Simulation summary

DD-PBE0 on HSE06 geometries gives a Fe–Zr defect pair (Fe_Ga–Zr_Ga) in beta-gallium sesquioxide [C2/m, no. 12] (charge +1, spin 5/2, on the Ga site with 6 O at a mean 2.00 Å and the Ga site with 6 O at a mean 2.00 Å, about C1 symmetry, nucleus: Ga with 4 O at 1.83 to 1.86 Å, 3.29 Å from the atom with the most spin) a CQ(⁶⁹Ga) of 13.6 MHz and a net spin within the atom's Voronoi cell of 0.006 electrons. PBEsol on HSE06 geometries gives K on Ga's site in wurtzite GaN [P63mc] (charge 0, spin 1, about Cs symmetry, nucleus: Ga with 4 N at 1.92 to 1.96 Å, 1.96 Å from the atom with the most spin, mean of 2 alike) a CQ(⁶⁹Ga) of 14.4 MHz and a net spin within the atom's Voronoi cell of -0.001 electrons.